| compound | symmetry | method | remark | E_form [eV atom⁻¹] | measured |
|---|---|---|---|---|---|
| Fe3PtNi2 | Cmmm | GGA-PBE | - | -0.13 | - |
| alpha-tungsten monoboride | - | GGA-PBE | doubtful: it includes the strain energy of another functional's geometry | -0.38 | formation enthalpy = -63 kJ/mol (α, tetragonal Bg α-MoB-type, 298 K) |
| TaNb3Mo2 | P-3m1 | DFT-LDA | doubtful: it includes the strain energy of another functional's geometry | -0.07 | - |
| Sn2Hf3GeSi2O16 | Pmm2 | MACE-MPA-0 (machine-learned potential) | - | -2.64 | - |